Calculated properties

Zn2BeSe2Te in P3m1, No. 156
functional: HSE06
density: 5.143 g/cm^3
average nearest-neighbour interatomic distance: 2.391 Å
a-axis length: 4.013 Å
c-axis lattice parameter: 19.69 Å
average of the 4 shortest interatomic distances from the Be site: 2.375 Å

Cd2PbSSe2 in P3m1, No. 156
functional: GGA-PBEsol
density: 7.406 g/cm^3
average nearest-neighbour interatomic distance: 2.812 Å
a-axis length: 4.033 Å
c-axis lattice parameter: 19.80 Å
average of the 6 shortest interatomic distances from the Cd site: 2.789 Å

Al4NiLu2Si2 in I4/mmm, No. 139
functional: GGA-PBEsol
density: 6.236 g/cm^3
average nearest-neighbour interatomic distance: 2.551 Å
a-axis length: 4.022 Å
c-axis lattice parameter: 18.86 Å
average of the 9 shortest interatomic distances from the Lu site: 2.927 Å

SnGe3STeSe2 in Aem2
functional: GGA-PBEsol
density: 5.776 g/cm^3
average nearest-neighbour interatomic distance: 2.636 Å
a-axis length: 7.999 Å
lattice parameter b: 11.45 Å
c-axis lattice parameter: 8.216 Å

Ni9Rh2Cr in P4/mmm, No. 123
functional: GGA-PBEsol
density: 9.876 g/cm^3
average nearest-neighbour interatomic distance: 2.473 Å
a-axis length: 3.532 Å
c-axis lattice parameter: 10.59 Å
average of the 12 shortest interatomic distances from the Rh site: 2.514 Å

CdMnSe2 in R3m
functional: r²SCAN
remark: not the ground state
density: 4.951 g/cm^3
average nearest-neighbour interatomic distance: 2.575 Å
a-axis length: 4.267 Å
c-axis lattice parameter: 20.76 Å
average of the 4 shortest interatomic distances from the Se site: 2.608 Å

AlPtNiTi in F-43m, No. 216
functional: r²SCAN
density: 9.810 g/cm^3
average nearest-neighbour interatomic distance: 2.624 Å
a-axis length: 6.060 Å
average of the 12 shortest interatomic distances from the Ni site: 2.759 Å

Mg4Zn3CdSe8 in C2
functional: HSE06
density: 4.242 g/cm^3
average nearest-neighbour interatomic distance: 2.508 Å
a-axis length: 8.315 Å
lattice parameter b: 11.74 Å
c-axis lattice parameter: 8.320 Å
conventional unit-cell parameter β: 90.00 °

Sr2Mg2SiSn in P21/m
functional: r²SCAN
density: 3.656 g/cm^3
average nearest-neighbour interatomic distance: 3.019 Å
a-axis length: 9.056 Å
lattice parameter b: 4.653 Å
c-axis lattice parameter: 9.058 Å
conventional unit-cell parameter β: 118.1 °

LaNbS4 in I41/a
functional: r²SCAN
density: 3.978 g/cm^3
average nearest-neighbour interatomic distance: 2.404 Å
a-axis length: 6.437 Å
c-axis lattice parameter: 14.51 Å
average of the 4 shortest interatomic distances from the Nb site: 2.289 Å

ZnNbF6 in Fm-3m, -1% biaxial strain in the (001) plane
functional: r²SCAN
density: 3.610 g/cm^3
average nearest-neighbour interatomic distance: 1.974 Å
shortest Zn–neighbor distance in the first coordination shell: 1.982 Å
largest Zn–ligand distance in the first coordination shell: 2.030 Å
strain perpendicular to the (001) plane: 0.403 %

SnAlV6 in P-3, No. 147
functional: r²SCAN
density: 6.504 g/cm^3
average nearest-neighbour interatomic distance: 2.475 Å
a-axis length: 6.860 Å
c-axis lattice parameter: 8.483 Å

LiAlPb2O6 in R3
functional: r²SCAN
density: 7.890 g/cm^3
average nearest-neighbour interatomic distance: 1.971 Å
a-axis length: 5.293 Å
c-axis lattice parameter: 14.16 Å
average of the 6 shortest interatomic distances from the Al site: 1.925 Å

In3Au4Y2 in P-3m1, No. 164
functional: GGA-PBEsol
density: 11.50 g/cm^3
average nearest-neighbour interatomic distance: 2.907 Å
a-axis length: 4.833 Å
c-axis lattice parameter: 9.354 Å
average Au-site bond length (first coordination sphere): 3.049 Å

Ga2CuZnSc4 in P4/mmm, No. 123
functional: r²SCAN
density: 5.091 g/cm^3
average nearest-neighbour interatomic distance: 2.867 Å
a-axis length: 4.683 Å
c-axis lattice parameter: 6.666 Å
average of the 8 shortest interatomic distances from the Cu site: 2.860 Å

B2 MnNi, uniaxial strain ∥ [001]: -1%
functional: GGA-PBEsol
density: 7.984 g/cm^3
average nearest-neighbour interatomic distance: 2.485 Å
shortest Mn–neighbor distance in the first coordination shell: 2.485 Å
largest Mn–ligand distance in the first coordination shell: 2.485 Å
average strain perpendicular to the loading direction: 0.515 %

MgCo2O3 in Cmmm
functional: GGA-PBEsol
density: 5.456 g/cm^3
average nearest-neighbour interatomic distance: 1.911 Å
a-axis length: 3.786 Å
lattice parameter b: 10.76 Å
c-axis lattice parameter: 2.841 Å
average of the 4 shortest interatomic distances from the Co site: 1.884 Å

CoNi5Mn2 in P3m1, No. 156
functional: r²SCAN
density: 8.329 g/cm^3
average nearest-neighbour interatomic distance: 2.484 Å
a-axis length: 2.575 Å
c-axis lattice parameter: 16.05 Å
average of the 12 shortest interatomic distances from the Ni site: 2.531 Å

MoCuF6 in P63/mmc, No. 194
functional: r²SCAN
density: 3.986 g/cm^3
average nearest-neighbour interatomic distance: 2.012 Å
a-axis length: 5.165 Å
c-axis lattice parameter: 9.862 Å
average of the 12 shortest interatomic distances from the Cu site: 2.899 Å

Cd3SbCl3 in Pm-3m, No. 221
functional: r²SCAN
density: 5.124 g/cm^3
average nearest-neighbour interatomic distance: 2.840 Å
a-axis length: 5.680 Å
average of the 4 shortest interatomic distances from the Cl site: 2.840 Å

ScTaCoSi2 in C2/m
functional: r²SCAN
density: 7.707 g/cm^3
average nearest-neighbour interatomic distance: 2.402 Å
a-axis length: 9.500 Å
lattice parameter b: 3.877 Å
c-axis lattice parameter: 9.105 Å
conventional unit-cell parameter β: 118.8 °

TiCoSi in F-43m
functional: r²SCAN
density: 5.271 g/cm^3
average nearest-neighbour interatomic distance: 2.399 Å
a-axis length: 5.539 Å
average of the 4 shortest interatomic distances from the Ti site: 2.399 Å

PbTeS4 in P2/m, No. 10
functional: r²SCAN+D3(BJ)
density: 5.298 g/cm^3
average nearest-neighbour interatomic distance: 2.674 Å
a-axis length: 5.838 Å
lattice parameter b: 3.811 Å
c-axis lattice parameter: 6.526 Å
conventional unit-cell parameter β: 91.49 °

Bi2YS4I in C2/m
functional: GGA-PBEsol
density: 6.260 g/cm^3
average nearest-neighbour interatomic distance: 2.780 Å
a-axis length: 12.95 Å
lattice parameter b: 3.974 Å
c-axis lattice parameter: 8.532 Å
conventional unit-cell parameter β: 113.0 °

Fe4Si3Ge3 in C222, No. 21
functional: r²SCAN
density: 6.961 g/cm^3
average nearest-neighbour interatomic distance: 2.255 Å
a-axis length: 7.603 Å
lattice parameter b: 7.640 Å
c-axis lattice parameter: 8.633 Å
average Fe-site bond length (first coordination sphere): 2.459 Å

MgZn2HgSe4 in I-4
functional: HSE06
density: 5.498 g/cm^3
average nearest-neighbour interatomic distance: 2.509 Å
a-axis length: 5.898 Å
c-axis lattice parameter: 11.66 Å
average of the 4 shortest interatomic distances from the Se site: 2.547 Å

Al6GaInAs8 in Cm, No. 8
functional: HSE06
density: 4.178 g/cm^3
average nearest-neighbour interatomic distance: 2.464 Å
a-axis length: 27.48 Å
lattice parameter b: 4.040 Å
c-axis lattice parameter: 7.003 Å
conventional unit-cell parameter β: 104.8 °

tetrataenite (NiFe)
functional: GGA-PBEsol
density: 8.847 g/cm^3
average nearest-neighbour interatomic distance: 2.466 Å
a-axis length: 2.466 Å
c-axis lattice parameter: 3.534 Å
shortest interatomic distance involving Ni: 2.466 Å
expt.: a = 2.533, c = 3.582 Å (tetrataenite, tetraauricupride type, primitive tetragonal cell, Z=1); NiFe (tetrataenite, P4/mmm): density = 8.28 g/cm³

MgSc2Fe in P4/mmm
functional: r²SCAN
density: 3.663 g/cm^3
average nearest-neighbour interatomic distance: 2.794 Å
a-axis length: 3.152 Å
c-axis lattice parameter: 7.759 Å
average of the 8 shortest interatomic distances from the Fe site: 2.675 Å

SnCo7 in Fm-3m, No. 225, uniaxial strain ∥ [110]: +0.8%
functional: GGA-PBEsol
density: 9.609 g/cm^3
average nearest-neighbour interatomic distance: 2.527 Å
shortest Co–neighbor distance in the first coordination shell: 2.527 Å
largest Co–ligand distance in the first coordination shell: 2.550 Å
average strain perpendicular to the loading direction: -0.256 %

C6H4BrNO in P21, No. 4
functional: r²SCAN+D3(BJ)
density: 2.002 g/cm^3
average nearest-neighbour interatomic distance: 1.213 Å
shortest Br–neighbor distance in the first coordination shell: 1.895 Å
largest Br–ligand distance in the first coordination shell: 1.895 Å

Bi2MgO6 in P-421m, No. 113
functional: r²SCAN
density: 7.578 g/cm^3
average nearest-neighbour interatomic distance: 2.060 Å
a-axis length: 4.901 Å
c-axis lattice parameter: 9.820 Å